tetragonal Ag₂TlAsO₄ [I4̄2m] by HSE06 hybrid DFT → calculated Eg^dir 3.23 eV, calculated Eg^SOC 2.94 eV, calculated smallest direct gap including spin–orbit coupling (SOC) 3.13 eV